Computed values

Task: estimate the G₀W₀@r2SCAN result for Cd3BeTe4 (P-43m).
Answer: calculated band gap by G0W0 2.38 eV

Q: What does RPBE give for the (011) surface of CsZnTl4 (Immm)?
A: The work function is 2.92 eV.

Q: What does DFT (r2SCAN) give for a neutral carbon vacancy defect in Zr4NbC5 (I4/mmm) (C-rich)?
A: The defect formation energy is 0.05 eV.

Q: What does DFT-PBEsol give for ScCu4Sn (F-43m)?
A: The volume is 14.3 Å³/atom.

Task: estimate the DFT (r2SCAN) result for the boron interstitial in Cd5ZnO6 (C2/m).
Answer: volume that one added B atom takes up 27.0 Å³ and change of the cell's net moment with one B atom added 0.00 μB

Task: estimate the DFT-PBEsol result for Sc6Se2S3 (C2/m).
Answer: density 4.13 g/cm³, energy above competing phases 46 meV/atom and states at Fermi level 0.46 per eV per atom

Q: What does DFT (r2SCAN) give for LiSrBS3 (Pnma)?
A: The bulk modulus is 38 GPa.

Task: estimate the DFT (r2SCAN) result for PtGeTe (P213).
Answer: volume 20.8 Å³/atom

Task: estimate the r2SCAN+rVV10 result for CsPd4Bi12 (Im-3).
Answer: bulk modulus 67 GPa

Q: What does RPBE give for the Hf2InC MAX phase (0001) surface (remark: on the Hf side of (0001), nearest to Hf)?
A: The barrier to splitting gaseous N2 in RPBE is 0.06 eV.

Task: estimate the DFT (r2SCAN) result for ordered Hf0.5Zr13.5Te13 (Amm2) (ISPIN = 1).
Answer: volume 24.3 Å³/atom

Q: What does HSEsol give for SrMg7Hg8Cd16Se32 (P-42m)?
A: The calculated band gap is 1.51 eV.

Task: estimate the the study of a defect (r2SCAN, against HSE06's band edges) result for hafnium incorporated on the phosphorus sublattice in Cu2P7 (C2/m).
Answer: defect's formation energy in mid-gap, under the growth that favours it 2.71 eV

Q: What does DFT-PBEsol give for Sc4V23FeGe24 (C2)?
A: The bulk modulus is 156 GPa.

Task: estimate the DFT (r2SCAN) result for a dilute Cu solute in Fe3Co4Ge2 (P-3m1).
Answer: heat of solution of Cu 0.50 eV, heat of solution of Cu at saturation 0.50 eV, change of volume by one atom of Cu 1.9 Å³ and excess of the heat at saturation over that from the element 0.00 eV

Q: What does DFT (r2SCAN) give for Zr3N4 (Pnma) (remark: no self-trapped carrier was found)?
A: The hole self-trapping energy is 0.00 eV.

Task: estimate the DFT (r2SCAN) result for Y3Ga5O12 (Ia-3d).
Answer: net moment 0.00 μB/atom

Q: What does r2SCAN+rVV10 give for Y3HgSe2 (P-3m1)?
A: The bulk modulus is 77 GPa.

Task: estimate the r2SCAN+rVV10 result for the Hg3TeI4 (001) surface (I-4m2).
Answer: semilocal ionisation energy 6.04 eV and semilocal electron affinity 5.15 eV

Task: estimate the DFT (r2SCAN) result for CaSb4Te7 (P-3m1).
Answer: electronic permittivity by r2SCAN 24.69

Task: estimate the r2SCAN+rVV10 result for the (10-10) surface of Sc3Ir2In3 (P-62m).
Answer: surface energy 1.53 J/m2

Q: What does r2SCAN, against HSE06's band edges give for scandium incorporated on the titanium sublattice in TiV2O7 (Pa-3)?
A: The defect's donor level, below the conduction-band bottom is 2.54 eV, the defect's acceptor level, above the valence-band top is 0.89 eV, the defect's deepest level, from the nearer band edge is 0.89 eV, the peak of the defect's emission is 2.13 eV and the defect's classical barrier to capture is 1.46 eV.

Task: estimate the DFT (r2SCAN) result for LaMg3Rh (P21/m).
Answer: volume 23.3 Å³/atom

Task: estimate the r2SCAN+rVV10 result for Sn3Se4 (R-3m).
Answer: density 6.03 g/cm³, energy above competing phases 39 meV/atom, cohesive energy 3.45 eV/atom and states at Fermi level 0.35 per eV per atom